Computed values

Calculations on trigonal VSb2I2 [P-3m1] (ion: I, by: vacancy, charge: 0, directions: 1) with r2SCAN+rVV10 (on a learned potential's structures, which DFT didn't relax again where its forces were small, with any size correction from that potential's own relaxations) yield a migration barrier for I by vacancies in a neutral cell along the easiest path of 1.44 eV.